DFT results

formula & space group & theory & modulus of rigidity (Hill average) [GPa] & Hill-averaged Young's modulus [GPa] & elastic stiffness constant C11 [GPa] & elastic stiffness constant C12 [GPa] & elastic stiffness constant C13 [GPa] & elastic stiffness constant C33 [GPa] \\
\hline
cadmium mercury zinc telluride (CdHgZnTe3) & P3m1, trigonal & PBEsol & 15.98 & 42.71 & 67.65 & 32.57 & 29.11 & 75.56 \\